At the DFT-PBEsol level, Ni₃Au₂Zn₃ in #115 (uniaxial strain ∥ [001]: +1.5%) shows a density of states within about 0.2 eV of the Fermi level of 0.414 states/eV per atom, an energy relative to the unstrained cell of 0.960 meV/atom and a uniaxial stress, positive in tension of 1.530 GPa.
At the DFT (LDA) level, ZnFeIr2 in Fm-3m shows a density of states within about 0.2 eV of the Fermi level of 0.654 states/eV per atom, a mean Fermi velocity of 3.529 10⁵ m/s, a spin polarisation near the Fermi level of 49.55 % and a largest spin moment on one atom of 2.958 μB.
At the LDA (VWN) level, Ni₅Al in #123 shows a density of states within about 0.2 eV of the Fermi level of 1.268 states/eV per atom, a spin polarisation near the Fermi level of -29.61 % and a largest spin moment on one atom of 0.441 μB.
According to DFT (r2SCAN), CoNi₅ in #189 (under biaxial strain of -1% in the (0001) plane) has a density of states within about 0.2 eV of the Fermi level of 1.300 states/eV per atom, a spin polarisation near the Fermi level of -78.09 %, a largest spin moment on one atom of 2.018 μB, an energy relative to the unstrained cell of 3.130 meV/atom and a mean in-plane stress, positive in tension of -4.672 GPa.
At the DFT-PBEsol level, Cu₂ZnSi₂ in #12 (under biaxial strain of -1% in the (001) plane) shows a density of states within about 0.2 eV of the Fermi level of 0.272 states/eV per atom and a mean in-plane stress, positive in tension of -0.570 GPa.
At the vdW-DF-C09 level, Nb₈Ag in #139 shows a density of states within about 0.2 eV of the Fermi level of 0.990 states/eV per atom.
At the BEEF-vdW level, BeHgCuS3 in Imm2 shows a density of states within about 0.2 eV of the Fermi level of 0.393 states/eV per atom.
According to r2SCAN-L, Ti4W5 in I4/mmm has a density of states within about 0.2 eV of the Fermi level of 1.253 states/eV per atom.